tetragonal Be$_2$AuHf$_2$ (P4/mbm, #127); r²SCAN; ρ$_{calc}$: 12.62 g/cm³; E$_{compound}$ − E$_{competing}$ phases: -69 meV/atom; cohesive energy E$_c$: 5.22 eV per atom; density of states at the Fermi level: 0.38 per eV per atom